Computed values

hydroxylated monoclinic ZrO2(-111), with 4.5 bridging OH per nm², surface Zr atom (bonded to 8 O; 1.9 Å below the adsorbate-free surface's top heavy atom) beside reacted B2H6 (rearranged), coverage 0.75 per nm²
functional: PBEsol ΔSCF on r2SCAN+rVV10 geometries
remark: its lab check passed, but had no case like this; other products may be lower; less sure for a transition metal in a compound
ΔBE(Zr 3d5/2) vs. the substrate peak: 0.21 eV

a-SiO₂ (4.1 Si-CH₃/nm²), Zr atom (in Cl3Zr; bonded to 3 Cl, and to O of the surface) of reacted ZrCl4 (split into Cl3Zr (on O) and Cl (on Si)), 0.69 nm⁻² coverage
functional: PBEsol ΔSCF on r2SCAN+rVV10 geometries
remark: not checked against measurements; one small patch, and a learned potential made the glass; other products may be lower; less sure for a transition metal in a compound
ΔBE(Zr 3d5/2) vs. gas-phase ZrCl₄ (reference Zr bonded to 4 Cl): -1.50 eV